First-principles data

The Na interstitial at a (110) APB in cubic gallium arsenide (GaAs) (No. 216) (after an in-plane translation from the ideal structure, charge state +1, relative to its most stable bulk site) was studied in r2SCAN (VASP) (remark: not checked against measurements), where its site energy (1.0 Å from the fault's middle, beside 5 Ga and 5 As) equals -0.029 eV, its site energy (1.0 Å from the fault's middle, beside 1 Ga and 3 As) equals 0.100 eV, its site energy (3.0 Å from the fault's middle, beside 4 Ga and 6 As) equals -0.091 eV, its site energy (3.0 Å from the fault's middle, beside 4 As) equals 0.265 eV, its site energy (5.0 Å from the fault's middle, beside 4 As) equals 0.162 eV and its site energy (5.0 Å from the fault's middle, beside 4 Ga and 6 As) equals 0.014 eV.

Within DD-RSH-CAM, a nickel substitutional on gallium in cubic ordered Ga₀.₇₅Al₀.₂₅P (No. 215) (atomically ordered alloy) (remark: this method missed its lab check on levels) is found to have a zero phonon line (electron capture at charge 0) of 2.16 eV, a relaxation energy (electron capture at charge 0) of 0.14 eV, a mean phonon energy (electron capture at charge 0) of 39 meV, a lower bound on the Huang Rhys factor (electron capture at charge 0) of 3.6, a classical barrier to nonradiative capture (electron capture at charge 0) of 7.26 eV and an emission peak if radiative (electron capture at charge 0) of 2.02 eV.

Within r2SCAN on r2SCAN+rVV10 geometries, intact adsorbed SiMe3(NMe2) on bare Si(111) reconstructed 2×2 with adatoms and rest atoms (at a coverage of 0.65/nm²) (remark: the real surface's full reconstruction is left out) is found to have a shift of the vacuum level by the adsorbate (relative to the adsorbate-free surface) of -1.45 eV.

Within LAK on r2SCAN geometries, the metal atom (of those within 4 Å) whose 1s level changes most at an O vacancy (charge +2) in a-In–Ga–Zn–O with cation ratio In:Ga:Zn = 10:1:1 (remark: such values missed their lab check; a learned potential made the glass; some sites aren't minima in HSE06; some sites include a lasting rearrangement of the glass) is found to have a size of the quadrupole coupling C_Q of ⁶⁷Zn (mean over 5 sites where that is Zn) of 31.3 MHz, a size of the quadrupole coupling C_Q of ⁶⁷Zn (lowest of 5 sites where that is Zn) of 22.4 MHz, a size of the quadrupole coupling C_Q of ⁶⁷Zn (highest of 5 sites where that is Zn) of 50.5 MHz and a scatter (1σ) of the size of the quadrupole coupling C_Q of ⁶⁷Zn (over 5 sites where that is Zn) of 11.6 MHz.

An O atom (bonded to 2 Ga; 3.18 Å from the defect) at an O vacancy (charge 0; the missing O was bonded to 1 In and 2 Ga; nearest metals Ga at 1.3 Å, Ga at 1.8 Å, In at 2.4 Å, Ga at 3.3 Å and Ga at 3.6 Å) in amorphous In-Ga oxide (In:Ga = 1:5) was studied in HSE06 on r2SCAN geometries (remark: such values missed their lab check; a learned potential made the glass), where its quadrupole coupling C_Q of ¹⁷O equals -5.62 MHz.

Within LAK with a full core hole on r2SCAN geometries, an O atom (neighbours Ga at 1.90 Å (which has 4 O), Ga at 1.94 Å (4 O), Zn at 2.00 Å (4 O); 1.95 Å from the defect) at an O vacancy (charge +2; the missing O was bonded to 2 Ga and 1 Zn; nearest metals Zn at 1.8 Å, Ga at 2.1 Å, Ga at 2.6 Å, Zn at 3.0 Å and Ga at 3.3 Å) in gallium zinc oxide (amorphous, 2 Ga per 1 Zn) (1 eV broadening applied, energy calibrant: measured ZnO peak) (remark: such values missed their lab check; a learned potential made the glass) is found to have an onset of the O K-edge absorption (where the cross-section reaches 0.25 Mb) of 532.39 eV, a centroid of the O K-edge absorption (over 528 to 548 eV) of 538.41 eV, a peak energy of the O K-edge absorption (1st of 2 peaks) of 533.8 eV and a peak energy of the O K-edge absorption (2nd of 2 peaks) of 542.7 eV.

An In atom (bonded to 5 O; to 6 O without the defect; 2.69 Å from the defect) at an O vacancy (charge +2; the missing O was bonded to 4 In; nearest metals In at 2.4 Å, In at 2.5 Å, In at 2.5 Å, In at 2.7 Å and Zn at 3.5 Å) in indium zinc oxide (amorphous, 2 In per 1 Zn) was studied in r²SCAN (remark: such values missed their lab check, which had only other elements; a learned potential made the glass), where its quadrupole coupling C_Q of ¹¹⁵In equals 215 MHz and its field-gradient asymmetry η equals 0.45.

the decomposition of *HCOOH to *HCO and *OH on CO-modified Mo(321) (CO coverage 9.0 nm⁻²) (surface cell area 1.11 nm²) was studied in RPBE//rev-vdW-DF2 (remark: the layer has a lower arrangement that the search missed; the barrier may be too high, as the path starts above the reactants' lowest state; the layer rearranges into a higher form than its reference, and a lower one may exist; the search may have missed a lower arrangement of the layer), where its energy of the transition state less that on the clean surface, both relative to the gas equals 0.79 eV.

acid hydrolysis of the In–As bond in the InAs cluster model In(OH)₂(H₂O)-AsH₂ by aqueous H₃O⁺ (explicit solvation by 3 extra waters, 1 molar etchant, hydrolytic mechanism) was studied in ωB97M-V/C-PCM//B3LYP-D4 (remark: this method missed its lab check; the change with temperature is unreliable; the metal has fewer neighbors than in many solids, so may react far more easily than its film; the metal may hold too few waters; ωB97M-V's barriers on metals are below measured ones), where its log10 of the Eyring rate per bond in s⁻¹ (80 °C, 1 mol/L of etchant) equals -3.5 and its log10 of the Eyring rate per bond in s⁻¹ (160 °C, 1 mol/L of etchant) equals -0.5.

a substrate-free HfO₂ film with a thickness of 2 cation layers, cut parallel to the (010) plane of the polar Pca21 crystal (c as the polar axis, 2 O removed from each side per 26 Å² cell, 2 F added for every O removed) was studied in one-shot HSE06 on r2SCAN+rVV10 orbitals and geometries (remark: this method missed its lab check; it may have no barrier to the lower form; only metastable; the k-mesh can miss a band edge), where its ionisation energy (from the bulk band edge, mean of both faces) equals 10.78 eV.

Within HSE06+rVV10 on r2SCAN+rVV10 geometries, one Sc atom on free-standing monolayer 1T-TiS2 with two S vacancies, one in each face and as close as they can be (remark: the same calculation in r2SCAN+rVV10 missed its lab check; the empty opening is metastable) is found to have an energy relative to the free atom (at the transition state for passing through) of -4.25 eV and an energy relative to an adatom on the pristine sheet (at the transition state for passing through) of 1.22 eV.

The band of the O-H stretch of hydrogen-bonded OH bonded to Si (mixed with the O-H stretch of hydrogen-bonded OH bonded to Ge; the lower in wavenumber of 2 such; one mode per cell) at the reacting site before the step Ge-O-H* + HfCl4 → Ge-O-HfCl3* + HCl (earlier: GeCl4 binds at O-H and loses Cl as HCl, then H2O replaces the grafted group's Cl with OH, releasing HCl (three times)) on low-cristobalite SiO₂(101) (single-silanol coverage: 4.9 nm⁻²) (cell area 1.6 nm²) was studied in GGA-PBEsol (remark: not checked against measurements), where its infrared intensity (per cell, field normal to the surface) equals 150 km/mol.